Simulation summary

Crystal & System & Method & Remark & Result \\
\hline
In-Ga-Zn oxide (amorphous, 1:1:4 metal atomic ratio) & Ga atom (neighbours O at 1.83, 1.84, 1.84 and 1.87 Å; nearest metal Zn at 3.07 Å), quenched, defect-free, sample ID 5 & HSE06 ΔSCF on r²SCAN geometries & not checked against measurements; a learned potential made the glass & core-level Ga 2p binding-energy shift (relative to its element's mean in the defect-free film) 0.16 eV \\
a-HfO2/a-InGa3Zn2O8 stack & Ga atom (bonded to 3 O at 1.83 to 1.84 Å and 1 N at 1.87 Å; bonded to the added N; 6.8 Å into the amorphous InGa3Zn2O8 from the interface) at N on O's site with added H (charge 0; 4.9 Å into the amorphous InGa3Zn2O8 from the interface) in a stack & r²SCAN ΔSCF on HSE06 geometries & atoms' shifts narrowly missed their lab check; one small model of the interface; includes a wider rearrangement of the stack & core-level Ga 2p binding-energy shift (relative to the mean line inside the amorphous InGa3Zn2O8 without the defect) -0.67 eV \\
pseudomorphic Al0.25Ga0.75N on GaN(0001) & Ga atom (bonded to 3 N at 1.96 to 2.01 Å; 1.9 Å from the defect's centre; 1.6 Å into the Al0.25Ga0.75N from the interface at the Ga face (0001) of GaN) at an N vacancy (charge 0; spin moment 1 μB; 1.0 Å into the Al0.25Ga0.75N from the interface at the Ga face (0001) of GaN) in a stack & PBEsol ΔSCF on HSE06 geometries & atoms' shifts narrowly missed their lab check; one small model of the interface; the alloy is an ordered stand-in; the mean of any spin-split line; includes this model's interface dipole & core-level Ga 2p binding-energy shift (relative to the mean line inside the GaN without the defect) -0.11 eV \\
amorphous indium gallium oxide with an atomic In:Ga ratio of 2:1 & Ga atom (neighbours O at 1.86, 1.91, 1.91 and 2.00 Å; H at 1.77 Å; nearest metal In at 3.01 Å; 1.77 Å from the defect) at an O vacancy holding two H (charge 0; as two H on metals; the missing O was bonded to 1 In and 2 Ga; nearest metals Ga at 2.0 Å, Ga at 2.1 Å, In at 2.4 Å, In at 2.9 Å and Ga at 3.6 Å) & LAK ΔSCF on r²SCAN geometries & not checked against measurements; a learned potential made the glass & core-level Ga 2p binding-energy shift (relative to its element's mean in the defect-free film) 0.00 eV \\